low quartz (silica), C atom occupying a Si lattice site neighboring a Zr atom occupying a Si lattice site, charge 0, C1 symmetry, local vibrational mode: the 5th highest of 5, mostly of atoms other than the defect's C, in a phonon gap by DFT (r2SCAN) (remark: its lab check passed, but had no case like this; the structure may be metastable in r2SCAN; may lie within the host's longitudinal optical band) => harmonic frequency ω 907 1/cm, vibrational frequency in the harmonic approximation with the defect's C labelled as ¹³C rather than ¹²C 904 1/cm
otherwise H-terminated Si(001)-2×1, band of the twist of BH2 bonded to Ge and Si (mixed with the wag of H bonded to B and Si; one mode per cell) at the reacting site after the step B2H6(g) → BH3* + BH3(g) (at the two atoms of one dimer (bare Si and bare Ge)), computational cell 2.4 nm² in area by DFT-PBEsol (remark: the product may have lower forms) => harmonic frequency ω 898 1/cm